Simulation summary

compound	method	remark	N-B bond length in the transition state (breaking bond) [Å]	transition-state imaginary-mode wavenumber with immobile slab atoms, sign dropped [cm^-1]	Bader charge on the adsorbate in the transition state (net) [e]	ΔE_ZPE‡ for the forward reaction [eV]
the reaction NBN* → BN* + N* on Rh(211)	rev-vdW-DF2	the barrier may be too low, as DFT didn't follow the whole path	2.14	81	-0.94	-0.03